When the substitutional Ru-Ru pair on Al sites in Al (space group Fm3̄m, No. 225) (supercell of 108 sites, pair distance 4.83 Å, ideal sites 4.88 Å apart, 2 shared host neighbours) is calculated with RPBE on rescaled r2SCAN geometries (remark: the same calculation in r2SCAN missed its lab check on indium's pairs in Cu and Ag; takes r2SCAN's k-mesh correction, which is too large for this functional; the interaction reaches far, so further shells and periodic images may matter; may not be converged with the k-mesh), the E_b (positive if bound) is 0.203 eV.